HSEsol+SOC run on Al2C (P6_3/mmc), Hg_Al, substituted fraction x = 1/36 finished: DOS within ~0.4 eV of EF = 0.076 states/eV per atom
DFT-LDA run on CaNi2Ga (C2/m) finished: DOS within ~0.4 eV of EF = 0.531 states/eV per atom
r²SCAN run on La6In2C (Fm-3m), Cd_In, substituted fraction x = 1/8 finished: DOS within ~0.4 eV of EF = 0.959 states/eV per atom
r²SCAN run on FeCoNi4S8 (I-4m2), Co_Ni^{×}, supercell size: 28 atoms finished: DOS within ~0.4 eV of EF = 0.507 states/eV per atom
HISS run on Pd4S (P-42_1c) finished: DOS within ~0.4 eV of EF = 0.339 states/eV per atom
r²SCAN run on Ta2MoVS8 (Pmm2), Cl_S (next to 2 Ta and 1 V), x_Cl = 12.5% finished: DOS within ~0.4 eV of EF = 0.369 states/eV per atom, spin polarisation of the electronic states near the Fermi level = -8.89 %, total spin moment per cell = 0.935 Bohr magnetons, highest spin magnetic moment among all atomic sites = 0.923 Bohr magnetons
GGA-PBEsol run on Fe6Pt3PdNi2 (P4/mmm), Cr_Fe (site 1 of 3), x_Cr = 8.33% (remark: doubtful) finished: DOS within ~0.4 eV of EF = 0.845 states/eV per atom, spin polarisation of the electronic states near the Fermi level = -46.56 %, total spin moment per cell = 32.57 Bohr magnetons, highest spin magnetic moment among all atomic sites = 2.908 Bohr magnetons
GGA-PBEsol run on Bi3Sb2S (C2/m) finished: DOS within ~0.4 eV of EF = 0.453 states/eV per atom
EV93 run on LaY5Al4 (P4/mmm), neutral La vacancy, 40-atom cell finished: DOS within ~0.4 eV of EF = 0.722 states/eV per atom
HSEsol run on La2AuGa7 (P-4m2), neutral C interstitial, 30-atom cell finished: DOS within ~0.4 eV of EF = 0.238 states/eV per atom
HSE06+D3(BJ) run on TaSn3S8 (C2/m) finished: DOS within ~0.4 eV of EF = 0.123 states/eV per atom
vdW-DF3-opt2 run on HfZrAu2 (P4mm), V_Hf^{×}, supercell size: 32 atoms finished: DOS within ~0.4 eV of EF = 0.617 states/eV per atom
GGA-PBEsol run on Y4AsSe3 (I4/mmm), P_Se (site 1 of 2), substituted fraction x = 1/12 finished: DOS within ~0.4 eV of EF = 0.392 states/eV per atom
HSE run on ScTeS (Cmcm), Te_Sc^{×}, supercell size: 36 atoms finished: DOS within ~0.4 eV of EF = 0.143 states/eV per atom
r²SCAN run on AgCu4 (C2/m), Fe substituting for Cu, 1 in 24 finished: DOS within ~0.4 eV of EF = 0.312 states/eV per atom, spin polarisation of the electronic states near the Fermi level = -14.66 %, total spin moment per cell = 3.024 Bohr magnetons, highest spin magnetic moment among all atomic sites = 3.118 Bohr magnetons
AM05 run on CoSi4 (I4/mmm) finished: DOS within ~0.4 eV of EF = 0.278 states/eV per atom
DFT-LDA run on In5Bi2Te (Fmm2), V_Te^{×}, supercell size: 32 atoms finished: DOS within ~0.4 eV of EF = 0.482 states/eV per atom
GGA-PBEsol run on ScCuIn (P6_3/mmc), Hf_Sc, substituted fraction x = 1/12 finished: DOS within ~0.4 eV of EF = 0.676 states/eV per atom
r²SCAN run on Pd7B3 (P6_3mc) finished: DOS within ~0.4 eV of EF = 0.324 states/eV per atom
HSE run on Sn2Si3 (Cm), In substituting for Sn (site 1 of 4), 1 in 12 finished: DOS within ~0.4 eV of EF = 0.069 states/eV per atom
LAK run on MgYSc4Se8 (R3m), V_Se^{×} (next to 4 Sc), supercell size: 28 atoms finished: DOS within ~0.4 eV of EF = 0.601 states/eV per atom
rev-vdW-DF2 run on Cr3B4 (Immm) finished: DOS within ~0.4 eV of EF = 0.672 states/eV per atom
HSE run on Ta3W3Mo (Cm) finished: DOS within ~0.4 eV of EF = 0.532 states/eV per atom
r²SCAN run on Zr3Ta4C7 (C2/m), Sc_Zr (site 1 of 2), substituted fraction x = 1/9 finished: DOS within ~0.4 eV of EF = 0.241 states/eV per atom